Task: estimate the r2SCAN+SOC result for Al3Ga2P5 (I-4m2).
Answer: mean atomic volume 20 Å3/atom

Task: estimate the GFN1-xTB (tight binding) result for AlGa2P2As (P3m1).
Answer: C44 29.68 GPa, VRH Poisson's ratio 0.269, Vickers hardness (empirical model) 5.090 GPa, longitudinal sound speed in the polycrystalline material 5.329 km/s, polycrystalline shear wave velocity 2.995 km/s and Debye temperature from elastic constants 352.3 K